Computed values

Q: What does GGA-PBEsol give for monoclinic Ca₂N₂F [C2/c] ((001) in-plane biaxial strain of +2%) (remark: without LO-TO splitting)?
A: The ω_max(Γ) is 1253 cm-1.

Q: What does GGA-PBEsol give for CaSe [R3m]?
A: The lowest zone-centre optic mode frequency (negative when imaginary) is 105.4 cm-1, the mean κ_lat (T = 300 K) is 5.213 W/(m K), the lattice thermal conductivity κ_⊥ (normal to c) at 300 K is 5.372 W/(m K), the lattice thermal conductivity κ_L along c at 300 K is 4.895 W/(m K) and the Tr(κ_L)/3 at 300 K with zero isotopic mass variance is 5.409 W/(m K).

Q: What does GGA-PBEsol give for monoclinic AuInTe₄ [C2/m]?
A: The lowest zone-centre optic mode frequency (negative when imaginary) is -41.21 cm-1.

Q: What does PET-OMAD-S (machine-learned potential) give for Sr [Fm-3m]?
A: The B_0 is 12 GPa.
Experimentally, Sr (Fm-3m) has a bulk modulus of 11.6 GPa (fcc).

Task: estimate the GGA-PBEsol result for NaYOsH6 [F-43m] (remark: without LO-TO splitting).
Answer: ω_max(Γ) 1954 cm-1

Q: What does rVV10 give for rhombohedral SrMgAsI [R-3m] (remark: without LO-TO splitting)?
A: The ω_max(Γ) is 276 cm-1.

Task: estimate the r²SCAN+SOC result for tetragonal Y₂Ag [I4/mcm].
Answer: atomic volume 27.7 A^3/atom

Task: estimate the GGA-PBEsol result for tetragonal WRu₃Al₂ [P4/mmm].
Answer: B_0 247 GPa